* Ti$_3$NbAl$_2$(11-20) slab (P-3m1): r2SCAN+rVV10 work function φ 4.57 eV
* Li$_2$SrZn$_2$Si$_2$(10-11) slab (R-3m): DFT (r2SCAN) work function φ 2.75 eV
* Ca5Al2Bi6 (Pbam), (120) surface: r2SCAN+rVV10 work function φ 3.76 eV
* BaB$_6$(211) slab (Pm-3m): DFT (r2SCAN) work function φ 3.41 eV; vs measured: BaB6 (Pm-3m): work function 3.5 eV (thermionic)
* WFeB(112) slab (Pnma): DFT (r2SCAN) work function φ 4.72 eV
* B2 OsSi(100) slab: DFT (r2SCAN) work function φ 4.61 eV
* Co$_2$Al$_5$(10-10) slab (P6$_3$/mmc), spin-unpolarized: DFT (r2SCAN) work function φ 4.37 eV
* CaLa$_2$Cu$_6$(10-11) slab (P6/mmm): DFT (r2SCAN) work function φ 2.91 eV
* Li5Mg2Ag5 (C2/m), (110) surface: DFT (r2SCAN) work function φ 3.18 eV
* YCuSb$_2$(103) slab (P4/nmm): DFT (r2SCAN) work function φ 4.28 eV
* Y$_6$C$_2$O$_2$N(10-1) slab (C2/m): DFT (r2SCAN) work function φ 2.37 eV
* Y4Se7 (P-42m), (001) surface: r2SCAN+rVV10 work function φ 5.12 eV
* Ti$_3$Ni$_{13}$(114) slab (P4/mmm): DFT-PBEsol work function φ 5.01 eV
* Li$_3$ZnAl$_2$(116) slab (I4$_1$/amd): DFT (r2SCAN) work function φ 4.04 eV
* LaCuGe2 (Cmcm), (110) surface: DFT (r2SCAN) work function φ 2.89 eV
* MnAu(110) slab (P4/mmm): DFT (r2SCAN) work function φ 4.60 eV
* LaMg$_2$Bi$_2$(10-11) slab (P-3m1): DFT (r2SCAN) work function φ 3.05 eV
* Zr$_3$N(11-26) slab (R-3c): DFT (r2SCAN) work function φ 3.15 eV
* Zr$_3$Si$_2$(310) slab (P4/mbm): DFT (r2SCAN) work function φ 3.78 eV
* Cu13Si2 (P-1), (031) surface: r2SCAN+rVV10 work function φ 4.96 eV
* Ta$_2$Si(101) slab (Pnma): DFT (r2SCAN) work function φ 4.28 eV
* W3Ge4 (I4/mmm), (114) surface: DFT (r2SCAN) work function φ 4.91 eV
* Hf2O (Pnnm), (011) surface: DFT (r2SCAN) work function φ 3.72 eV
* Ni$_2$VAl(111) slab (Fm-3m), spin-unpolarized: DFT (r2SCAN) work function φ 4.56 eV
* ordered TiGe$_{0.5}$Si$_{0.5}$(012) slab (P2$_1$/m): DFT (r2SCAN) work function φ 4.39 eV
* Mn3Ga2Al (Cmmm), (100) surface: DFT (r2SCAN) work function φ 4.47 eV
* SnTe2 (P-3m1), (01-11) surface: r2SCAN+rVV10 work function φ 5.33 eV
* Ni2Ge (P63/mmc), (0001) surface, no spin: DFT (r2SCAN) work function φ 4.44 eV
* Nd$_2$IrAg(20-1) slab (P2$_1$/m): DFT-PBEsol work function φ 3.03 eV
* In$_5$Bi$_3$(114) slab (I4/mcm): r2SCAN+rVV10 work function φ 4.23 eV
* CaAg$_3$Ga$_2$(20-21) slab (P6/mmm): DFT (r2SCAN) work function φ 3.76 eV
* Tm$_2$Hg(110) slab (Pnma): r2SCAN+rVV10 work function φ 3.42 eV